DFT results

formula; method; remark; log10 of the desorption rate constant in s⁻¹ (200 °C); log10 of the desorption rate constant in s⁻¹ (300 °C); log10 of the desorption rate constant in s⁻¹ (400 °C)
HBr adsorbed on Si-terminated ZrSi2(021) (axes c < a < b); detailed balance with unit sticking on rev-vdW-DF2; "this method missed its lab check on binding energies; some starts fell apart, so it may be short-lived"; 11.7; 12.2; 12.5
WO2Cl2 adspecies on the Si termination of tetragonal WSi2(112); detailed balance with unit sticking on optB88-vdW//rev-vdW-DF2; the same calculation in rev-vdW-DF2 missed its lab check on binding energies; -12.8; -7.4; -3.7